- one Mg atom on free-standing monolayer 1T-PtSe2 with one Pt vacancy, where it lands from above: r²SCAN+rVV10 (remark: this method missed its lab check) height above the sheet's mid-plane 2.74 Å
- one P atom on free-standing monolayer 1H-MoS2 with O in place of one S of the upper face, at a site where it displaces an atom of the sheet: r²SCAN+rVV10 (remark: bonds of the sheet break open) height above the sheet's mid-plane 1.54 Å, lateral distance from the defect's centre 0.08 Å, shortest distance from the guest P to the sheet's O 1.48 Å, shortest distance from the guest P to the sheet's Mo 2.39 Å
- lone rhenium atom on a free-standing one-layer 1T-ZrS₂ membrane with one missing S atom in the top face, adatom arriving from the upper side, at its relaxed position: r²SCAN+rVV10 (remark: this method missed its lab check) height above the sheet's mid-plane 1.60 Å
- Re adatom on a free-standing h-BN monolayer with a 21.8° 5-7 grain boundary with N-N bonds, at the saddle point for penetration through the sheet: r²SCAN+rVV10 (remark: the saddle is unconfirmed) height above the sheet's mid-plane 2.32 Å, Bader charge of Re 0.28 e, Hirshfeld moment of Re 3.17 μB, net spin moment 3 μB, shortest Re-N distance 1.92 Å, deformation energy of the sheet 1.52 eV
- one Sr atom on free-standing monolayer InSe with one Se vacancy in the upper face, where it lands from above: r²SCAN+rVV10 (remark: this method missed its lab check) height above the sheet's mid-plane 3.85 Å
- one Cd atom on free-standing monolayer 1H-WS2 with two neighbouring S vacancies in the upper face, at the transition state for passing through: r²SCAN+rVV10 height above the sheet's mid-plane -0.02 Å, Bader charge of Cd 0.34 e, Hirshfeld moment of Cd 0.00 μB, net spin moment 0.0 μB, shortest Cd-S distance 2.48 Å, shortest Cd-W distance 2.56 Å
- lone strontium atom on a free-standing one-layer 1T-HfSe₂ membrane with one missing Se atom in the top face, adatom arriving from the upper side, at its relaxed position: r²SCAN+rVV10 (remark: this method missed its lab check) height above the sheet's mid-plane 2.79 Å
- one Zr atom on free-standing monolayer GaS with one S vacancy in the upper face, where it lands from below: r²SCAN+rVV10 (remark: this method missed its lab check) height above the sheet's mid-plane -3.40 Å